Simulation summary

HSE06 gives polar orthorhombic (Pca21) HfO2 with Co on 9.38% of the cation sites and compensating vacancies on 4.69% of the O sites (stress-free, one quasi-random Hf29Co3O61 cell) an average clamped static dielectric constant of 21.5, a clamped static relative permittivity along a (long axis) of 18.4, an ε_22^S (static) of 22.1 and a static k value along the polar c axis at fixed strain of 23.9. PBEsol predicts that ZrO2:Er (Pca2₁, 18.8% cation-site substitution, 4.69% of O sites vacant for charge balance) (stress-free, one quasi-random Zr26Er6O61 cell) (remark: the polar phase is strongly distorted; a more distorted form of the stress-free polar phase is lower; linear only in small fields) has an average clamped static dielectric constant of 30.6, a clamped static relative permittivity along a (long axis) of 23.7, an ε_22^S (static) of 28.3 and a static k value along the polar c axis at fixed strain of 39.6.